DFT results

## gaseous RuCl(CO)4⁻, singlet, anion of: tetracarbonylchlororuthenium
ωB97X-D3(BJ) results
zero-point energy correction: 0.920 eV

## gaseous BO(OH), name: hydroxooxoboron
ωB97X-D3(BJ) results
zero-point energy correction: 0.556 eV

## gaseous InH(OiPr)⁺, singlet, cation of: hydrido(isopropoxo)indium
ωB97X-D3(BJ) results
zero-point energy correction: 2.849 eV

## gaseous Ir(C4H6), name: (butadiene)iridium
ωB97X-D3(BJ) results
zero-point energy correction: 2.394 eV

## gaseous Ge(dmamp)2⁺, doublet, cation of: bis(1-dimethylamino-2-methyl-2-propoxo)germanium
ωB97X-D3(BJ) results
zero-point energy correction: 11.087 eV

## gaseous Pd(OH)⁻, singlet, anion of: hydroxopalladium
ωB97X-D3(BJ) results
zero-point energy correction: 0.308 eV

## gaseous MoMe5⁺, triplet, rearranged, cation of: pentamethylmolybdenum
ωB97X-D3(BJ) results
zero-point energy correction: 4.920 eV

## gaseous acac⁺, singlet, rearranged, cation of: the neutral radical of the acetylacetonato ligand
ωB97X-D3(BJ) results
zero-point energy correction: 3.007 eV

## gaseous IF7, name: iodine heptafluoride
ωB97X-D3(BJ) results
zero-point energy correction: 0.502 eV
lowest normal-mode frequency (harmonic): 29 1/cm
highest harmonic frequency: 769 1/cm

## gaseous GaMe2Cl⁺, doublet, cation of: chlorodimethylgallium
ωB97X-D3(BJ) results
zero-point energy correction: 1.946 eV

## gaseous SnBr2I⁺, singlet, cation of: dibromoiodotin
ωB97X-D3(BJ) results
zero-point energy correction: 0.068 eV

## gaseous SnCp⁺, singlet, cation of: (cyclopentadienyl)tin
ωB97X-D3(BJ) results
zero-point energy correction: 2.307 eV

## gaseous Si(vinyl)F3⁻, doublet, anion of: trifluoro(vinyl)silane
ωB97X-D3(BJ) results
remark: the ion is at best metastable
zero-point energy correction: 1.282 eV

## gaseous LaH(NHMe)2⁻, doublet, anion of: hydridobis(methylamido)lanthanum
ωB97X-D3(BJ) results
zero-point energy correction: 2.944 eV

## gaseous SbH2Cl, name: chlorodihydridoantimony
ωB97X-D3(BJ) results
zero-point energy correction: 0.407 eV

## gaseous SbCl3(PH3)⁺, doublet, in loosely held pieces, cation of: trichloro(phosphine)antimony
ωB97X-D3(BJ) results
remark: DFT may falsely share the charge between the ion's pieces
zero-point energy correction: 0.828 eV
lowest normal-mode frequency (harmonic): 52 1/cm
highest harmonic frequency: 2587 1/cm

## gaseous SnMe3(OPh)⁻, doublet, anion of: trimethyl(phenoxo)tin
ωB97X-D3(BJ) results
zero-point energy correction: 5.433 eV

## gaseous Mo(O)Et⁺, singlet, rearranged, cation of: ethyloxomolybdenum
ωB97X-D3(BJ) results
remark: a ground state's spin is unsure
zero-point energy correction: 1.816 eV

## gaseous Si(NEt2)(OMe)2⁺, singlet, cation of: (diethylamido)dimethoxosilicon
ωB97X-D3(BJ) results
zero-point energy correction: 6.225 eV

## gaseous Sn(SiH3)2⁺, doublet, rearranged, cation of: bis(silyl)tin
ωB97X-D3(BJ) results
zero-point energy correction: 1.372 eV

## gaseous Si(allyl)Cl3, name: (allyl)trichlorosilane
ωB97X-D3(BJ) results
zero-point energy correction: 2.100 eV

## gaseous InH2(hmds), name: (bis(trimethylsilyl)amido)dihydridoindium
ωB97X-D3(BJ) results
zero-point energy correction: 6.580 eV

## gaseous SnH3⁻, singlet, anion of: tin trihydride
ωB97X-D3(BJ) results
zero-point energy correction: 0.440 eV

## gaseous SnF3Br⁺, doublet, cation of: bromotrifluorotin
ωB97X-D3(BJ) results
zero-point energy correction: 0.183 eV
lowest normal-mode frequency (harmonic): 57 1/cm
highest harmonic frequency: 739 1/cm